Computed values

Crystal; Space group; Case; Method; Remark; Result
Hf3Nb3CrN7; Cm, monoclinic; biaxially strained by -1.5% in the (010) plane; SevenNet-0 (machine-learned potential); -; "energy difference ΔE with respect to the unstrained lattice 5.717 meV/atom; average in-plane stress (tensile positive) -5.369 GPa"
Sc2Ge2Te5; P-3m1; +3% uniaxial strain along [1-100], other dimensions held; LDA (VWN); doubtful: it includes the strain energy of another functional's geometry; energy difference ΔE with respect to the unstrained lattice 18.49 meV/atom
Sc2H3P3O9; P6_3/m, hexagonal; +1.5% equibiaxial strain in (0001), other strain components zero; GGA-PBE; -; "energy difference ΔE with respect to the unstrained lattice 0.677 meV/atom; average in-plane stress (tensile positive) 0.529 GPa"
γ-TaNO; -; [001]–[010] shear strain: +2.25%; GGA-PBE; -; "energy difference ΔE with respect to the unstrained lattice 1.308 meV/atom; shear stress 1.352 GPa"
Na4Ag4Se2TeS; I4mm; +0.8% uniaxial strain along [100]; LDA; -; "energy difference ΔE with respect to the unstrained lattice 0.131 meV/atom; uniaxial stress (+ tensile, − compressive) 0.329 GPa"
WCr3O12; Pm; +3% biaxial strain in the (001) plane; rVV10; -; "energy difference ΔE with respect to the unstrained lattice 5.063 meV/atom; average in-plane stress (tensile positive) 2.200 GPa"
InS; -; sheet, +0.5% biaxial strain in its plane; CHGNet 0.3.0 (machine-learned potential); -; "energy difference ΔE with respect to the unstrained lattice 0.120 meV/atom; average in-plane stress σ_2D (+ tensile, − compressive) 0.067 N/m"
PbSi6C7; R3m, rhombohedral; biaxially strained by -0.5% in the (0001) plane; PET-MAD-S 1.6 (machine-learned potential); -; "energy difference ΔE with respect to the unstrained lattice 0.808 meV/atom; average in-plane stress (tensile positive) -2.360 GPa"
ordered Sn0.2Si0.3Ge0.5; R3m, rhombohedral; +0.75% uniaxial deformation along [0001]; PET-OMAD-S (machine-learned potential); -; "energy difference ΔE with respect to the unstrained lattice 0.449 meV/atom; uniaxial stress (+ tensile, − compressive) 0.781 GPa"
TaW2Mo; P2/m, monoclinic; uniaxial [010] strain of +2%, laterally clamped; EAM (force field); -; "energy difference ΔE with respect to the unstrained lattice 8.541 meV/atom; uniaxial stress (+ tensile, − compressive) 8.262 GPa"
CoNb3S6; P6_322, hexagonal; biaxially strained by +3% in the (0001) plane; SevenNet-0 (machine-learned potential); -; "energy difference ΔE with respect to the unstrained lattice 20.71 meV/atom; average in-plane stress (tensile positive) 6.305 GPa"
KCrAs2S7; C2; +1.6% biaxial strain in the (001) plane; SevenNet-0 (machine-learned potential); -; "energy difference ΔE with respect to the unstrained lattice 1.819 meV/atom; average in-plane stress (tensile positive) 0.660 GPa"
ordered Ge0.5Si0.5O2; C2, monoclinic; biaxially strained by +4.5% in the (001) plane; GGA-PBE; -; "energy difference ΔE with respect to the unstrained lattice 13.54 meV/atom; average in-plane stress (tensile positive) 3.046 GPa"
Si2CGe; Pm, monoclinic; -2.25% equibiaxial strain in (001), other strain components zero; GGA-PBEsol; doubtful; energy difference ΔE with respect to the unstrained lattice 15.92 meV/atom
GeSb2SeTe3; R3m, rhombohedral; biaxially strained by +0.8% in the (0001) plane; rev-vdW-DF2; -; "energy difference ΔE with respect to the unstrained lattice 0.855 meV/atom; average in-plane stress (tensile positive) 0.563 GPa"
aluminium oxychloride; Pmmn, orthorhombic; +2% uniaxial deformation along [100]; r2SCAN+rVV10; -; "energy difference ΔE with respect to the unstrained lattice 3.330 meV/atom; uniaxial stress (+ tensile, − compressive) 3.741 GPa"